Computed values

DFT-r2SCAN predicts that a Ga atom (bonded to 4 O; 3.97 Å from the defect) at interstitial H (charge +1; as a hydroxyl; nearest metals Zn at 2.5 Å, Ga at 2.5 Å, In at 2.6 Å, Zn at 2.6 Å and In at 2.9 Å) in a-InGaZnO4 (remark: not checked against measurements; a learned potential made the glass; includes a lasting rearrangement of the glass; without the cell's charged background, about 0.2 eV higher per unit of positive charge; with the core hole its sign may differ) has a Ga 1s binding energy shift in the initial-state approximation, relative to the Ga mean in the pristine film of 0.17 eV and an initial-state Ga 1s core-level binding energy shift relative to the same atom in the defect-free structure of 0.03 eV.